DFT results

We ran rev-vdW-DF2 on H₂ adsorbed on the Ru(0001) surface with 2.5 preadsorbed acetylacetonate ligands per nm² (1.59 nm² cell, acac: acetylacetonate) and found that its closest H(ads)–Ru(surf) contact is 1.74 Å and its intramolecular H–H bond length of the adsorbed species is 0.92 Å.